Calculated properties

| crystal | theory | Hirshfeld charge on the W in the first reactant [e] | H-O distance (reacting bond in the second reactant) [Å] | H-O Mayer bond order (reacting bond in the second reactant) |
|---|---|---|---|---|
| gas-phase addition W((CH3)3CN)2(N(CH3)2)2 + CH3OH -> W((CH3)3CNH)((CH3)3CN)(N(CH3)2)2(CH3O) | ωB97X-D3(BJ) | 0.65 | 0.96 | 0.98 |